Simulation summary

Q: What does hybrid DFT (HSE06) give for neutral antisite Sc on the Ni sublattice (11-fold site) in rhombohedral YSc3Ni4 intermetallic (R-3m) (32-atom host supercell)?
A: The density of electronic states g(E) within roughly 0.4 eV on either side of the Fermi level is 0.554 states/eV per atom.

Task: estimate the r²SCAN+D3(BJ) result for a (110)-oriented surface of tetragonal Sc5Rh4Sn intermetallic (P4/mmm) (8.9 Å slab).
Answer: density of electronic states g(E) within roughly 0.2 eV on either side of the Fermi level 0.688 states/eV per atom

Q: What does r²SCAN+rVV10 give for a (110)-oriented surface of tetragonal Pt5Ni4Cu intermetallic (P4/mmm) (7.6 Å slab)?
A: The calculated E_gap is 0.00 eV.

Task: estimate the PBEsol+DMFT result for rhombohedral titanium chromium carbide Ti3CrC4 (R-3m).
Answer: largest local d moment surviving at long times in the paramagnet 0.636 μ_B and largest equal-time local magnetic moment of any d shell 2.008 μ_B

Task: estimate the DFT (PBEsol) result for Mg at the Ta position (site 1 of 2) in 6R-TaS2 (on 1 of 8 sublattice sites).
Answer: density of electronic states g(E) within roughly 0.4 eV on either side of the Fermi level 0.410 states/eV per atom

Task: estimate the hybrid DFT (HSE06) result for the (100) surface of InGaPSb (Pmm2) (14.7 Å film).
Answer: conduction band minimum below the vacuum level 4.00 eV

Task: estimate the DFT (r2SCAN) result for a (10-10)-oriented surface of trigonal CoAl5 intermetallic (P-3m1) (4.9 Å slab).
Answer: E_surf 1.17 J/m^2

Task: estimate the DFT (PBEsol) result for a neutral vacancy on the Al sublattice (site 3 of 4) in trigonal Al4N3P (P3m1) (32-atom host supercell).
Answer: density of electronic states g(E) within roughly 0.4 eV on either side of the Fermi level 0.182 states/eV per atom

Task: estimate the r²SCAN+SOC result for a (110)-oriented surface of tetragonal SrMg2Y intermetallic (P4/mmm) (8.4 Å slab).
Answer: density of electronic states g(E) within roughly 0.2 eV on either side of the Fermi level 1.353 states/eV per atom

Task: estimate the MS-PBEl result for a (010) film of TiIr intermetallic (~8 Å thick ({110} of the parent tetragonal lattice)).
Answer: calculated E_gap 0.00 eV

Task: estimate the DFT (r2SCAN) result for YTaN2 (R-3m).
Answer: volume 12.2 Å³ per atom

Task: estimate the HSE06@PBE result for monoclinic HfZrSSe3 (Cm).
Answer: calculated E_gap 1.27 eV

Task: estimate the DFT (PBEsol) result for a tetragonal barium cobalt germanide BaCo2Ge2(100) slab (I4/mmm) (4.0 Å slab) (remark: doubtful).
Answer: spin polarization near the Fermi level -41.86 %

Task: estimate the hybrid DFT (HSE06) result for a rhombohedral Cd3Zn2S2Se3(11-20) slab (R3m) (4.1 Å slab).
Answer: ionization potential (IP) 6.49 eV

Task: estimate the DFT (PBEsol) result for a (110)-oriented surface of tetragonal V4Mo4Cr intermetallic (I4/mmm) (19.2 Å slab).
Answer: E_surf 2.88 J/m^2

Q: What does r²SCAN+SOC give for the (010) surface of CdHg4ZnS6 (Cm) (12.2 Å film)?
A: The calculated E_gap is 1.08 eV.

Q: What does PET-OMAD-S (machine-learned potential) give for the (010) surface of RuB (Immm) (7.4 Å film)?
A: The E_surf is 3.40 J/m^2.

Task: estimate the HSEsol result for a monoclinic lanthanum gallium silicide La3GaSi(010) slab (P21/m) (9.7 Å slab).
Answer: calculated E_gap 0.00 eV

Task: estimate the hybrid DFT (HSE06) result for a neutral Ga vacancy (site 4 of 4) in Ga2AlN3 (Pm) (48-atom cell).
Answer: mean radial shift ⟨Δr⟩ of the defect's first neighbours (negative if inward) 0.171 Å and maximum host-atom displacement Δr_max 0.178 Å

Task: estimate the hybrid DFT (HSE06) result for neutral interstitial B in trigonal Ca3YAl8 intermetallic (P3m1) (36-atom host supercell).
Answer: density of electronic states g(E) within roughly 0.4 eV on either side of the Fermi level 0.394 states/eV per atom

Q: What does r²SCAN+rVV10 give for a neutral vacancy on the S sublattice (site 2 of 4) in triclinic AuAsS4 (P-1) (36-atom simulation cell, with respect to the elemental phases)?
A: The ΔEf is 1.22 eV.

Task: estimate the DFT (r2SCAN) result for a (10-11)-oriented surface of rhombohedral Ag7Cu2 intermetallic (R-3) (8.3 Å slab).
Answer: density of electronic states g(E) within roughly 0.2 eV on either side of the Fermi level 0.275 states/eV per atom

Q: What does PET-OMAD-S (machine-learned potential) give for tetragonal Ba12AlZn2 intermetallic (I4/m)?
A: The c44 is 9.46 GPa, the highest zone-center phonon frequency of the computed cell is 173.5 cm⁻¹, the ΔE_mix vs. I4/m Ba4Al and I4/m Ba4Zn is 0.207 meV per atom, the ν (Hill average) is 0.216, the vL (polycrystal) is 2.099 km/s and the transverse acoustic velocity vT in polycrystalline form is 1.264 km/s.

Task: estimate the PBEsol+DMFT result for a monoclinic sodium ruthenium bismuth oxide NaRuBi2O6(001) slab (P21/c) (4.0 Å slab) (remark: not the ground state).
Answer: largest local d moment surviving at long times in the paramagnet 2.302 μ_B and largest equal-time local magnetic moment of any d shell 2.626 μ_B